{"compound": "initially clean Si(100)-p(2×2) with buckled dimers after adsorption of 5.1 I atoms per nm²", "system": "removal of one surface atom as SiI(g), 1.18 nm² surface cell", "method": "HSE06//r2SCAN+rVV10", "remark": "not checked against measurements; an upper bound", "lowest-energy removal cost among the sites examined, any ligands taken off the surface [eV]": 5.47}